Relaxed structures from a DFT study of one HCl molecule on free-standing monolayer 1H-MoS2 with a vacancy of one Mo and all its six S neighbours

They can include metastable forms, forms that only their symmetry keeps from distorting, and reference structures, such as a clean host or a free molecule. Many lattices were held, and may come from another functional. Learned potentials proposed many of the starting structures, and made any amorphous part.

A sheet (1 Cl, 1 H, 26 Mo and 48 S atoms, net moment 6 μB), relaxed in r2SCAN+rVV10:
76
Lattice="14.2902 8.2505 0 -14.2902 8.2505 0 0 0 17" pbc="T T F"
S -2.93 1.716 6.116
S 2.921 1.717 6.113
S -7.921 4.622 6.082
S -4.715 4.577 6.087
S -1.551 4.571 6.072
S 1.549 4.563 6.077
S 4.708 4.577 6.086
S 7.913 4.619 6.078
S -9.608 7.376 6.071
S -6.362 7.367 6.085
S -3.165 7.383 6.085
S -0.001 7.397 6.082
S 3.16 7.383 6.084
S 6.355 7.369 6.084
S 9.596 7.372 6.064
S -8.018 10.116 6.091
S -4.776 10.142 6.084
S 4.77 10.143 6.085
S 8.01 10.119 6.093
S -1.566 10.199 6.09
S 1.562 10.201 6.089
S -3.16 12.943 6.061
S 3.154 12.945 6.063
S -0.006 13.186 6.124
Mo -4.656 2.739 7.637
Mo 4.649 2.738 7.637
Mo -1.401 2.803 7.633
Mo 1.4 2.793 7.639
Mo -6.323 5.521 7.637
Mo -3.15 5.529 7.636
Mo -0.001 5.537 7.637
Mo 3.145 5.529 7.637
Mo 6.317 5.52 7.635
Mo 9.521 5.548 7.635
Mo -9.53 5.552 7.638
Mo -11.211 8.106 7.639
Mo 11.198 8.091 7.632
Mo -7.977 8.279 7.637
Mo -4.768 8.297 7.636
Mo -1.581 8.332 7.635
Mo 1.577 8.333 7.636
Mo 4.762 8.298 7.636
Mo 7.97 8.279 7.636
Mo -6.393 11.037 7.635
Mo 6.385 11.039 7.637
Mo -3.175 11.08 7.636
Mo 3.17 11.082 7.637
Mo -0.002 11.173 7.636
Mo -1.741 13.957 7.636
Mo 1.729 13.956 7.637
S -0.006 13.177 9.145
S -2.93 1.714 9.155
S 2.93 1.722 9.161
S -7.921 4.621 9.193
S -4.715 4.578 9.187
S -1.55 4.568 9.2
S 1.549 4.564 9.2
S 4.709 4.576 9.186
S 7.913 4.619 9.191
S -9.606 7.377 9.206
S -6.361 7.368 9.189
S -3.164 7.384 9.188
S -0.001 7.398 9.19
S 3.16 7.384 9.188
S 6.355 7.368 9.188
S 9.599 7.371 9.204
S -8.017 10.118 9.181
S -4.777 10.142 9.187
S 4.769 10.142 9.188
S 8.01 10.118 9.18
S -1.566 10.199 9.181
S 1.561 10.2 9.182
S -3.161 12.943 9.211
S 3.153 12.944 9.212
H 13.075 8.95 10.734
Cl -0.104 0.091 10.939

A sheet (1 Cl, 1 H, 26 Mo and 48 S atoms, net moment 2 μB), relaxed in r2SCAN+rVV10:
76
Lattice="14.2902 8.2505 0 -14.2902 8.2505 0 0 0 17" pbc="T T F"
S -1.601 4.507 6.917
S 1.599 4.494 6.933
S 0 7.323 6.941
S 9.567 7.318 6.94
S -11.132 9.985 6.934
S 11.142 9.951 6.933
S 3.118 12.92 6.95
S -7.946 4.587 6.969
S -4.757 4.552 6.963
S 4.751 4.558 6.973
S 7.932 4.58 6.968
S -9.57 7.333 6.95
S -6.354 7.329 6.967
S -3.169 7.331 6.957
S 3.166 7.329 6.958
S 6.351 7.332 6.966
S -7.951 10.082 6.974
S -4.756 10.098 6.966
S -1.566 10.14 6.959
S 1.561 10.143 6.955
S 4.752 10.102 6.963
S 7.951 10.085 6.968
S -3.141 12.911 6.951
S -0.026 13.105 6.976
Cl -0.001 1.251 7.433
Mo -1.571 2.693 8.44
Mo 1.591 2.676 8.47
Mo -0.002 5.438 8.474
Mo -9.554 5.52 8.518
Mo -6.343 5.489 8.522
Mo -3.156 5.469 8.506
Mo 3.152 5.473 8.513
Mo 6.34 5.493 8.526
Mo 9.533 5.508 8.518
Mo 11.159 8.113 8.485
Mo -11.142 8.187 8.509
Mo -7.953 8.244 8.524
Mo 7.953 8.247 8.518
Mo -4.757 8.252 8.518
Mo -1.575 8.266 8.499
Mo 1.574 8.27 8.497
Mo 4.753 8.256 8.517
Mo -9.558 10.969 8.527
Mo -6.355 11 8.528
Mo -3.162 11.035 8.513
Mo 3.154 11.047 8.506
Mo 6.35 11.003 8.524
Mo 9.561 10.964 8.516
Mo -0.003 11.118 8.503
Mo -1.681 13.932 8.5
Mo 1.626 13.921 8.497
H -12.668 7.395 9.224
S -1.557 4.486 10.032
S 1.549 4.492 10.041
S 0 7.302 10.034
S 11.265 9.958 10.035
S -1.558 10.133 10.049
S 1.555 10.139 10.047
S -0.029 13.099 10.03
S -7.95 4.589 10.076
S -4.736 4.551 10.07
S 4.738 4.564 10.077
S 7.938 4.586 10.083
S -9.585 7.344 10.08
S -6.348 7.33 10.078
S -3.153 7.323 10.058
S 3.15 7.331 10.06
S 6.35 7.34 10.076
S 9.592 7.341 10.073
S -11.224 10.003 10.067
S -7.956 10.076 10.081
S -4.742 10.096 10.074
S 4.737 10.104 10.07
S 7.961 10.079 10.071
S -3.125 12.908 10.068
S 3.101 12.914 10.062

A sheet (1 Cl, 1 H, 26 Mo and 48 S atoms, net moment 6 μB), relaxed in r2SCAN+rVV10:
76
Lattice="14.2902 8.2505 0 -14.2902 8.2505 0 0 0 17" pbc="T T F"
S -4.708 4.535 6.123
S -1.545 4.519 6.113
S 1.556 4.517 6.116
S 4.718 4.534 6.126
S -7.916 4.58 6.119
S 7.923 4.578 6.121
S -9.601 7.336 6.111
S -6.355 7.325 6.122
S -3.158 7.338 6.122
S 0.005 7.35 6.12
S 3.167 7.339 6.123
S 6.364 7.324 6.123
S 9.608 7.331 6.109
S -8.007 10.073 6.131
S -4.768 10.099 6.124
S 4.777 10.099 6.123
S 8.016 10.074 6.13
S -1.561 10.154 6.129
S 1.57 10.154 6.128
S -3.154 12.9 6.103
S 3.16 12.901 6.103
S -11.356 9.927 6.152
S 11.366 9.922 6.154
S 0.001 13.139 6.164
Mo -4.649 2.697 7.673
Mo 1.412 2.746 7.68
Mo 4.658 2.695 7.675
Mo -1.401 2.753 7.68
Mo -9.523 5.51 7.677
Mo -6.317 5.478 7.673
Mo -3.143 5.484 7.674
Mo 0.005 5.49 7.676
Mo 3.152 5.485 7.675
Mo 6.325 5.477 7.676
Mo 9.531 5.507 7.678
Mo -11.204 8.069 7.68
Mo 11.206 8.059 7.681
Mo -7.968 8.236 7.676
Mo 7.978 8.236 7.676
Mo -4.761 8.253 7.674
Mo -1.574 8.286 7.674
Mo 1.584 8.287 7.674
Mo 4.77 8.254 7.674
Mo -6.383 10.994 7.675
Mo -3.169 11.037 7.676
Mo 3.177 11.037 7.675
Mo 6.391 10.996 7.674
Mo 0.005 11.127 7.675
Mo -1.73 13.907 7.68
Mo 1.732 13.908 7.679
S -4.709 4.535 9.224
S -1.546 4.523 9.24
S 1.557 4.521 9.238
S 4.717 4.534 9.226
S -7.914 4.579 9.229
S 7.921 4.576 9.232
S -9.598 7.335 9.244
S -6.353 7.324 9.226
S -3.158 7.339 9.225
S 3.168 7.34 9.226
S 6.362 7.326 9.227
S 9.604 7.332 9.249
S 0.005 7.351 9.228
S -11.348 9.932 9.204
S 11.353 9.933 9.198
S -8.008 10.074 9.22
S -4.768 10.096 9.226
S 4.777 10.098 9.226
S 8.016 10.077 9.218
S -1.559 10.153 9.22
S 1.569 10.154 9.221
S 0.001 13.126 9.19
S -3.154 12.897 9.254
S 3.162 12.899 9.252
H 0.12 0.126 9.627
Cl 14.245 8.262 10.897

A sheet (1 Cl, 1 H, 26 Mo and 48 S atoms, net moment 6 μB), relaxed in r2SCAN+rVV10:
76
Lattice="14.2902 8.2505 0 -14.2902 8.2505 0 0 0 17" pbc="T T F"
S -4.711 4.528 6.113
S -1.55 4.515 6.103
S 1.551 4.521 6.099
S 4.716 4.528 6.114
S -7.915 4.568 6.107
S -9.596 7.321 6.094
S -6.356 7.319 6.112
S -3.161 7.334 6.113
S 0.001 7.348 6.11
S 3.165 7.334 6.112
S 6.361 7.318 6.111
S 9.606 7.325 6.097
S -11.359 9.918 6.144
S 11.366 9.918 6.14
S -8.009 10.068 6.121
S -4.768 10.092 6.114
S 1.566 10.149 6.119
S 4.773 10.091 6.112
S 8.015 10.067 6.118
S -1.562 10.15 6.119
S -6.369 12.821 6.11
S -3.153 12.894 6.092
S 3.158 12.892 6.09
S 0.004 13.136 6.155
Mo -4.652 2.689 7.663
Mo -1.402 2.746 7.666
Mo 4.657 2.69 7.664
Mo 1.401 2.754 7.661
Mo -9.523 5.498 7.664
Mo -6.319 5.47 7.663
Mo -3.146 5.479 7.664
Mo 0 5.488 7.664
Mo 3.149 5.479 7.664
Mo 6.324 5.471 7.664
Mo 9.529 5.501 7.666
Mo -11.2 8.042 7.66
Mo 11.207 8.055 7.665
Mo -7.97 8.229 7.664
Mo -4.763 8.247 7.665
Mo 4.768 8.247 7.664
Mo 7.975 8.229 7.664
Mo -1.578 8.283 7.665
Mo 1.581 8.282 7.664
Mo -6.384 10.988 7.665
Mo -3.169 11.031 7.666
Mo 3.174 11.029 7.665
Mo 6.39 10.987 7.663
Mo 0.002 11.122 7.666
Mo -1.73 13.906 7.666
Mo 1.739 13.908 7.666
S -4.712 4.527 9.214
S -1.55 4.516 9.228
S 1.551 4.519 9.228
S 4.715 4.529 9.214
S -9.6 7.32 9.233
S -6.357 7.317 9.216
S -3.161 7.333 9.217
S 0.002 7.348 9.219
S 3.165 7.333 9.216
S 6.361 7.319 9.216
S 9.604 7.326 9.233
S -11.359 9.915 9.184
S 11.353 9.924 9.185
S -8.008 10.067 9.209
S -4.769 10.091 9.217
S -1.562 10.15 9.212
S 1.567 10.149 9.211
S 4.775 10.091 9.215
S 8.014 10.068 9.208
S -6.37 12.821 9.221
S 6.375 12.818 9.219
S -3.154 12.894 9.241
S 3.16 12.892 9.24
S 0.005 13.129 9.175
H -13.116 8.914 10.708
Cl 0.009 0.163 10.91
